Simulation summary

r2SCAN+rVV10//rev-vdW-DF2 run on SiH3N(C(CH3)(NCH(CH3)2))(CH(CH3)2) adsorbed on Ni-terminated δ-Ni2Si(100) (axes b < a < c) (remark: the same calculation in rev-vdW-DF2 missed its lab check) finished: adsorption energy (negative if bound) = -3.19 eV, formation energy (against CH4(g), NH3(g), SiH4(g) and H2(g)) = 4.21 eV
r2SCAN on HSE06 geometries run on 4H-silicon carbide, nitrogen on the carbon site paired with a vacant carbon site, 4H polytype, charge 0, spin 1/2, on the hexagonal site of C and the quasi-cubic site of C, about Cs symmetry, nucleus: C with 4 Si at 1.87 to 1.90 Å, 1.88 Å from the atom with the most spin, mean of 2 alike finished: net spin on the atom (in its Voronoi cell) = 0.069 electrons
r2SCAN-D4//PBE0-D3(BJ) run on gas-phase reaction GeF4(C2H4) → GeF4 + C2H4 (remark: not checked against measurements; a ligand is only loosely held) finished: bond dissociation enthalpy at 298 K = 11.1 kJ/mol
RPBE + defect scattering theory run on CoSi (P213), interstitial B (remark: not checked against measurements; only the initial slope, as a whole at.% may add far less; may not be converged with the cell's size) finished: residual resistivity in the dilute limit = 577 μΩ cm per at.%